Simulation summary

According to PBE0-D3(BJ)//ωB97X-D3(BJ), the gas-phase ion-pair formation e⁻ + GaMe(OH) → Ga(OH)⁺ + CH3⁻ + e⁻ (remark: not checked against measurements) has a thermochemical threshold energy at 0 K of 10.52 eV.
According to ωB97M-V//ωB97X-D3(BJ), the gas-phase dissociative ionization e⁻ + SnMe3(CH2SiMe3) → SnMe3⁺ + CH2SiMe3 + 2 e⁻ (remark: not checked against measurements) has a thermochemical threshold energy at 0 K of 9.35 eV.